Simulation summary

With RPBE on r²SCAN geometries, we obtain for Bi substituting for Al in AlRh [Pm3̄m] (chemical potentials bounded by the elemental phases or spontaneous vacancy formation, competing compounds not considered) (remark: not checked against measurements) a dissolution energy of Bi from bulk Bi (Rh-rich) of 2.93 eV and a dissolution energy of Bi from bulk Bi (Al-rich) of 4.51 eV.
Calculations on Zn interstitial in a-WO₃ (q = +2 e, Fermi level in mid-gap, arithmetic mean over the global-minimum sites of the cells) with r2SCAN (remark: not checked against measurements; a learned potential made the glass; the glass settled further in some cells) yield a solution energy relative to bulk Zn of -4.09 eV and a solution energy with a gas-phase Zn atom as reference of -5.56 eV.
Calculations on interstitial Pb in a-SiN:H with 20 at.% H (q = +4 e, Fermi level in mid-gap, arithmetic mean over the global-minimum sites of the cells) with r2SCAN (remark: not checked against measurements; the glass is a bond-switching model; the guest binds to a flaw of the glass in some cells) yield a solution energy relative to bulk Pb of 7.44 eV and a solution energy with a gas-phase Pb atom as reference of 4.62 eV.
Calculations on Y on Sc's site in Al3Sc [Pm-3m] with RPBE on r²SCAN geometries (remark: not checked against measurements) yield a heat of solution of yttrium (references: bulk Y and bulk Sc) of 0.24 eV.
Calculations on Mg substituting for Si in SiTi [Pnma] (chemical potentials bounded by the elemental phases or spontaneous vacancy formation, competing compounds not considered) with r2SCAN (remark: not checked against measurements) yield a dissolution energy of Mg from bulk Mg (Ti-rich) of 1.11 eV and a dissolution energy of Mg from bulk Mg (Si-rich) of 2.72 eV.
With optB86b-vdW on r²SCAN geometries, we obtain for In on Ti's site in TiC [Fm-3m] (remark: not checked against measurements) a heat of solution of indium (references: bulk In and bulk Ti) of 7.06 eV.
With r2SCAN, we obtain for Mg substituting for Al in AlSc [Pm3̄m] (chemical potentials bounded by the elemental phases or spontaneous vacancy formation, competing compounds not considered) (remark: not checked against measurements) a dissolution energy of Mg from bulk Mg (Sc-rich) of -0.43 eV and a dissolution energy of Mg from bulk Mg (Al-rich) of 0.55 eV.
With PBEsol on rescaled r²SCAN geometries, we obtain for P at an interstitial site in NTa [P6̄m2] (ground-state configuration, P kicks out N and occupies its site, 1 N + 6 Ta neighbours, host N off lattice sites, μ_P from P2(g)) (remark: not checked against measurements; the small cell strains the interstitial, raising its energy) an E_sol (no ZPE) of 6.04 eV and a solution energy including r2SCAN zero-point energy of 6.11 eV.
Calculations on Hf interstitial in a-TiSi (initial guess: largest voids, structure relaxed, mean across sites) with RPBE on r²SCAN geometries (remark: not checked against measurements; a learned potential made the glass) yield a solution energy relative to bulk Hf of -0.18 eV.
With r²SCAN+rVV10, we obtain for one H2 molecule in amorphous As2Se3 (at one cell's lowest site, centred 3.15 Å from the nearest atom of the undisturbed glass, closest contact H to As 3.14 Å) (remark: not checked against measurements; a learned potential made the glass) an incorporation energy relative to the isolated gas species (negative if bound) of -0.11 eV and a vibrational zero-point contribution to the solution energy E_sol of 0.06 eV.
Calculations on one Ar atom captured by the Al monovacancy in AlN₂Ti [I4₁/amd] (Ar next to 6 N and 3 Ti and 5 Al, one Ti atom moved from its own site to a site of Al, including the vacancy's formation, Ar taken from Ar gas, removed Al referred to the pure element) with RPBE on rescaled r²SCAN geometries (remark: not checked against measurements) yield an E_sol (no ZPE) of 9.58 eV and a solution energy including r2SCAN zero-point energy of 9.64 eV.
With r2SCAN, we obtain for Li interstitial in a-Ta₄N (initial guess: largest voids, structure relaxed, mean across sites) (remark: not checked against measurements; a learned potential made the glass) a solution energy relative to bulk Li of 0.34 eV.
With RPBE on r²SCAN geometries, we obtain for Au on Al's site in Ta2AlC [P63/mmc] (remark: not checked against measurements) a heat of solution of gold (references: bulk Au and bulk Al) of 0.35 eV.
With PBEsol on r²SCAN geometries, we obtain for Os substituting for Nb in Al₃Nb [I4/mmm] (chemical potentials bounded by the elemental phases or spontaneous vacancy formation, competing compounds not considered) (remark: not checked against measurements) a dissolution energy of Os from bulk Os (Nb-rich) of 1.40 eV and a dissolution energy of Os from bulk Os (Al-rich) of -0.30 eV.
Calculations on one Ar atom captured by the Al monovacancy in AlMo₃ [Pm3̄n] (Ar adjacent to 12 Mo, incl. Al vacancy formation, μ_Ar from Ar(g), μ_Al from pure Al) with PBEsol on rescaled r²SCAN geometries (remark: not checked against measurements) yield an E_sol (no ZPE) of 9.64 eV and a solution energy including r2SCAN zero-point energy of 9.66 eV.
Calculations on one B atom captured by the Co monovacancy in CoSi₂ [Fm3̄m] (B neighboring 8 Si, incl. Co vacancy formation, μ_B from B₂H₆ with H₂ as product, μ_Co from pure Co) with PBEsol on rescaled r²SCAN geometries (remark: not checked against measurements) yield an E_sol (no ZPE) of 1.69 eV and a solution energy including r2SCAN zero-point energy of 1.33 eV.